compound; space group; case; method; remark; result; observed
Hg7ZnAsTe7; Cm; middle dopant–dopant configuration; r2SCAN meta-GGA; -; "length of lattice vector a 15.72 angstrom; cell length b 9.069 angstrom; unit cell dimension c 15.88 angstrom; shortest As···As pair distance d_min 6.247 angstrom"; -
TiNbSi4; C2/m; -; r2SCAN meta-GGA; -; "length of lattice vector a 13.79 angstrom; cell length b 3.530 angstrom; unit cell dimension c 7.179 angstrom; ρ_calc 4.810 g cm⁻³; ⟨dNN⟩ 2.492 angstrom; conventional unit cell angle β 90.08 deg"; -
Ta2WMoS8; P3m1; neutral W-on-Ta antisite (site 1 of 2), 48-atom cell; r2SCAN+SOC; -; average DOS within approximately ±0.4 eV of the Fermi level 0.281 states/eV per atom; -
Mo; -; -; r2SCAN meta-GGA; -; "length of lattice vector a 3.155 angstrom; ρ_calc 10.15 g cm⁻³; ⟨dNN⟩ 2.732 angstrom; average nearest-neighbor distance around Mo (CN = 8) 2.732 angstrom"; a = 3.15 Å, density = 10.22 g/cm³ (bcc, 293 K)
Y2CdSe4; I41/amd; substitutional Cl impurity at the Se site, 1/16 substitution; N12; doubtful: it includes the strain energy of another functional's geometry; substitutional energy -0.31 eV; -
ZrGa2Al; I-4m2; (100) surface plane, 5.8 Å slab; r2SCAN meta-GGA; -; average DOS within approximately ±0.2 eV of the Fermi level 0.753 states/eV per atom; -
Ag2MoBr6; -; neutral Ag vacancy in a sheet, 36-atom cell; HSE03; doubtful: this k-mesh is coarse for a metal; work function φ 6.76 eV; -
Ag5Cu4; P-3m1; neutral N interstitial, Cu-rich environment, 36 atoms per supercell; r2SCAN meta-GGA; -; E_f 0.89 eV; -
Ga3Al3P5Sb; P3m1; neutral Al-on-Ga antisite (site 2 of 3), 36-atom cell, from the pure elements; HSE06 hybrid DFT; doubtful: it includes the strain energy of another functional's geometry; E_f -0.13 eV; -
GdVO4; -; (100) film, about 7 Å thick; HISS; -; electron affinity 3.68 eV; -
WPt2Ni2; C2/m; (001) surface plane, 8.6 Å slab; optB88-vdW; -; work function φ 4.88 eV; -
AuSe6Br2; P-1; -; rVV10; doubtful: the average over energy may be far from the value at the Fermi level itself, and can even change the other way; average DOS within approximately ±0.4 eV of the Fermi level 0.331 states/eV per atom; -
pyrite-type SnO2; Pa-3; substitutional Ir impurity at the Sn site, 1/8 substitution; DFT-LDA; -; "cell spin magnetic moment 1.031 μB; max. atomic spin moment ms 0.444 μB"; -
MgZrPd2; Fm-3m; (110) surface plane, 9.2 Å slab; HSE06 hybrid DFT; doubtful; average DOS within approximately ±0.2 eV of the Fermi level 0.541 states/eV per atom; -
NbW; Cmmm; (010) surface, 6.8 Å film; WC; -; average DOS within approximately ±0.2 eV of the Fermi level 1.021 states/eV per atom; -
Ta4AlC3 MAX phase; -; substitutional O impurity at the C site (site 2 of 2), O doping level: 16.7%; PBEsol+SOC; doubtful: the cells may differ in a second way, such as a distortion that only some of them made, so their differences needn't come from the stated change; average DOS within approximately ±0.4 eV of the Fermi level 0.350 states/eV per atom; -
CsYbS2; R-3m; -; HSE12s; 4f levels left out; theoretical Eg^dir 3.738 eV; -
Mg6CdZnO8; Cmmm; neutral O-site vacancy (next to 2 Cd, 2 Mg and 2 Zn), 32-atom simulation cell, with respect to the elemental phases; r2SCAN+rVV10; -; E_f 4.38 eV; -
Y4SiAs2Se; I-4m2; (100) surface plane, 5.7 Å slab; MACE-MPA-0 (machine-learned potential); -; E_surf 0.75 J m-2; -
Y2Ir3Rh; R-3m; substitutional Ru impurity at the Rh site, 1/4 substitution; SG4; -; average DOS within approximately ±0.4 eV of the Fermi level 0.791 states/eV per atom; -
Sc5Pt4Ga; P4/mmm; -; PET-MAD-S 1.6 (machine-learned potential); -; "elastic stiffness c44 55.81 GPa; polycrystalline Poisson's ratio ν (Hill average) 0.347; aggregate compressional wave velocity VP 4.019 km s⁻¹; speed of sound (shear waves, polycrystal) 1.947 km s⁻¹; Debye temperature (elastic) 249.2 K"; -
Np2Pt2In; P4/mbm; (100) surface, 3.8 Å film; DFT (PBEsol); not the ground state; work function φ 3.44 eV; -
tetragonal perovskite SrNbO3; I4/mcm; neutral O-site vacancy (6-fold site), 40-atom simulation cell, with respect to the elemental phases; SevenNet-l3i5 (machine-learned potential); -; E_f 5.88 eV; -
PtCu3; C2/m; neutral Cu-site vacancy (site 2 of 3), Cu-rich environment, 32 atoms per supercell; r2SCAN+D3(BJ)-ATM; doubtful: it includes the strain energy of another functional's geometry; E_f 1.38 eV; -